the gas-phase reaction ScCp2(NH2) → ScCp2 + NH2 was studied in ωB97M(2)//PBE0-D3(BJ) (remark: not checked against measurements), where its bond dissociation enthalpy (BDE) at 298 K equals 402.9 kJ/mol.
Within ωB97M-V//PBE0-D3(BJ), the gas-phase reaction ScCl2 → ScCl + Cl (remark: not checked against measurements; spin-contaminated; a ground state's spin is unsure) is found to have a bond dissociation enthalpy (BDE) at 298 K of 488.4 kJ/mol, a reaction Gibbs energy, ΔrG, at T = 298 K and p = 1 bar of 459 kJ/mol, a reaction Gibbs energy, ΔrG, at T = 500 K and p = 1 bar of 437 kJ/mol and a reaction Gibbs energy, ΔrG, at T = 700 K and p = 1 bar of 416 kJ/mol.
the gas-phase reaction TeH(hmds) → TeH + hmds (hmds: bis(trimethylsilyl)amido) was studied in CCSD(T)//PBE0-D3(BJ) (remark: not checked against measurements; spin-orbit coupling is treated only roughly), where its bond dissociation enthalpy (BDE) at 298 K equals 234.5 kJ/mol.
the gas-phase reaction InBr3(thf) → InBr3 + THF (thf: tetrahydrofuran) was studied in CCSD(T)//PBE0-D3(BJ), where its bond dissociation enthalpy (BDE) at 298 K equals 108.5 kJ/mol.
the gas-phase reaction CoCl(CO)4 → CoCl(CO)3 + CO was studied in ωB97M(2)//PBE0-D3(BJ) (remark: this method missed its lab check; far from the other functionals; a ground state's spin is unsure), where its bond dissociation enthalpy (BDE) at 298 K equals 161.6 kJ/mol.
Within CCSD(T)//PBE0-D3(BJ), the gas-phase reaction BiCl2(NHtBu) → BiCl2 + NHtBu (remark: not checked against measurements) is found to have a bond dissociation enthalpy (BDE) at 298 K of 224.0 kJ/mol.
the gas-phase reaction CoCp(CO)(NMe3) → CoCp(CO) + NMe3 was studied in ωB97M(2)//PBE0-D3(BJ) (remark: this method missed its lab check; a ground state's spin is unsure), where its bond dissociation enthalpy (BDE) at 298 K equals 63.8 kJ/mol.
Within ωB97M(2)//PBE0-D3(BJ), the gas-phase reaction GeH3(SiMe3) → GeH3 + SiMe3 is found to have a bond dissociation enthalpy (BDE) at 298 K of 319.7 kJ/mol.